Computed values

At the r2SCAN+rVV10 level, tetradymite-type Hf₂PTe₂ shows a 450 nm reflectance of 41 %, a 550 nm reflectance of 35 %, a 633 nm reflectance of 32 % and a 650 nm reflectance of 31 %.

At the r²SCAN level, Mn₂Ge (space group P-62m, #189) shows a Fermi-level density of states of 0.44 per eV per atom.

According to r²SCAN, GdNi5 (space group P6/mmm) has a stiffness matrix element C11 of 253 GPa, a stiffness matrix element C12 of 118 GPa, a stiffness matrix element C13 of 101 GPa, a stiffness matrix element C33 of 318 GPa and a stiffness matrix element C44 of 75.7 GPa.

At the r²SCAN level, LuCmV₂O₈ (space group I-4m2, #119) shows a depth of the other spin channel's band edge below the valence band maximum of 0.97 eV and an absolute difference between majority- and minority-spin CBM energies of 0.10 eV.

At the r2SCAN+U level, CdIn₂NpCl₈ (space group P2/m, #10) shows a Cd–Cl nearest-neighbor distance of 2.44 Å, a Np–Cl nearest-neighbor distance of 2.60 Å and an In–Cl nearest-neighbor distance of 3.06 Å.

According to r2SCAN+rVV10, Ga2Te2S (space group Cc) has a pressure coefficient of the band gap dE_g/dP of -70.4 meV/GPa, a calculated bandgap volume deformation potential αV of 2.08 eV, a calculated aV (lowest direct gap) of 2.08 eV and a bulk modulus −V(∂P/∂V) of 29.5 GPa.

At the r²SCAN level, NbVB₃ (space group Cmcm, #63) shows a V quadrupolar coupling constant CQ (absolute value) of 3.40 MHz and a frequency of the uppermost V NQR line of 0.725 MHz.

According to r2SCAN+rVV10, C3H10Mn2N2Se2 (space group Cmc21) has an E_f of -0.37 eV atom⁻¹.

At the r²SCAN level, Nb3CrMn2 (space group P4/mmm) shows an average volume per atom of 14.4 A^3/atom.

At the HSE06 level, Tl₂ReBr₆ (space group Fm-3m, #225) shows a calculated lowest direct bandgap of 2.74 eV.

At the r²SCAN level, CrMn2Fe4 (space group P1) shows a NN Fe–Fe separation of 2.40 Å, a Cr–Mn nearest-neighbor distance of 2.47 Å and a Cr–Fe nearest-neighbor distance of 2.50 Å.

According to r2SCAN+U+rVV10 shifted to the HSE06 gap, TlAgMnBr4 (space group P21/m) has a nb(589 nm) of 2.07, a n(589 nm) at 25° from the a axis of 2.09 and a principal refractive index at 589 nm (axis inclined 10° to c) of 2.18.

At the r²SCAN level, ScHf₂ZrAs₄ (space group P2/m, #10) shows a 450 nm reflectance of 38 %, a 550 nm reflectance of 36 %, a 633 nm reflectance of 35 % and a 650 nm reflectance of 35 %.

At the r²SCAN level, Sc12Ni6Ga (space group Im-3) shows a magnetic moment per atom of 0.12 μB/atom.

At the r²SCAN level, HfNbMn₄ (space group P-3m1, #164) shows a Fermi-level density of states of 0.67 per eV per atom.

According to r2SCAN+rVV10 shifted to the HSE06 gap, CsNaAgBr₃ (space group P2₁/m, #11) has a principal refractive index at 589 nm (axis inclined 8° to c) of 1.80, a nb(589 nm) of 1.81 and a refractive index at 589 nm nearly parallel to a* of 1.81.